[EAM (force field)] MoNi2 [P6/mmm]: cell volume per atom = 13.1 Å³/atom